substitutional B on the S site in freestanding 2H-WS₂ monolayer by dielectric-dependent range-separated hybrid r2SCAN -> charge state with the lowest formation energy at midgap E_F -1 e, q_max (stable charge states) 1 e, most negative stable charge state -1 e
vacancy of Mo in free-standing monolayer MoSSe (Janus 2H) by rev-vdW-DF2 -> charge state with the lowest formation energy at midgap E_F 0.00 e
substitutional Au on the Mo site in freestanding 2H-MoTe₂ monolayer by rev-vdW-DF2 -> charge state with the lowest formation energy at midgap E_F 0.00 e
molybdenum adatom defect on an unsupported 2H-MoS₂ monolayer with 2% in-plane biaxial tensile strain by dielectric-dependent range-separated hybrid r2SCAN -> charge state with the lowest formation energy at midgap E_F 1 e, q_max (stable charge states) 1 e, most negative stable charge state -1 e
Re on W's site beside a vacancy of Se in free-standing monolayer 2H-WSe2 by r2SCAN+rVV10 -> charge state with the lowest formation energy at midgap E_F 0.00 e
NH on P's site in free-standing monolayer phosphorene by r2SCAN+rVV10 -> charge state with the lowest formation energy at midgap E_F 0.00 e
substitutional Y on the Se site in freestanding 2H-MoSe₂ monolayer by r2SCAN+rVV10 -> charge state with the lowest formation energy at midgap E_F 0.00 e
Re substituting for Zr in free-standing monolayer 1T-ZrSe₂ by HSE (remark: a charge is only barely stable) -> charge state with the lowest formation energy at midgap E_F 0.00 e, q_max (stable charge states) 0.00 e, most negative stable charge state -1 e